Simulation summary

Crystal & Case & Method & Nearest-neighbour distance from adsorbate Rh to surface Rh [Å] & Shortest C–Rh bond length between adsorbate and surface [Å] & Shortest O–Rh bond length between adsorbate and surface [Å] & Longest C-C bond length in the adsorbate [Å] & Largest Rh-O bond length inside the adsorbate [Å] & Largest C-O bond length inside the adsorbate [Å] \\
\hline
Rh(acac)(CO)2 adsorbed on Rh(111) precovered with 1.3 acac per nm² & 1.57 nm² cell, acac: acetylacetonate & rev-vdW-DF2 & 2.50 & 1.93 & 2.27 & 1.51 & 2.19 & 1.33 \\